DFT results

When Cu2InAlSSe3 (P1, no. 1) is calculated with DFT-r2SCAN, the reciprocal of the direction-averaged inverse hole effective mass is 0.434 m₀.
We ran PBEsol+DMFT on MoVSe4 (P-6m2, no. 187) (same cell size and shape as MoVS4) and found that its long-time d-shell moment in the paramagnet (maximum over sites) is 0.461 Bohr magnetons, its largest unscreened (instantaneous) d-shell local moment is 1.841 Bohr magnetons and its ratio of the quasiparticle effective mass to the band mass is 1.442.
When KRbTeSe (P3m1, no. 156) is calculated with DFT-HSE06, the crystallographic density D_x is 3.319 g/cc, the ⟨d_NN⟩ is 3.074 Å, the a is 5.591 Å, the lattice parameter c is 6.119 Å and the average distance from the K site to its 12 nearest neighbors is 4.062 Å.
When Li2In2Se3Te (C2, no. 5) is calculated with DD-PBE0, the calculated band gap is 2.55 eV.
When Zr6AuGa (Pm-3, no. 200) is calculated with rSCAN, the heat of formation is -0.38 eV per atom.
We ran DFT-PBEsol on ScHf3Ti2 (P-62m, no. 189) and found that its electron-phonon resistivity at 300 K is 47.3 μΩ cm.
When FeIr7 (Fm-3m, no. 225) is calculated with HISS (remark: not the ground state; without LO-TO splitting), the highest optical phonon frequency at Γ is 220 cm^-1.
When InAl3N3P (P3m1, no. 156) is calculated with SevenNet-l3i5 (machine-learned potential) (remark: without LO-TO splitting), the highest optical phonon frequency at Γ is 698 cm^-1.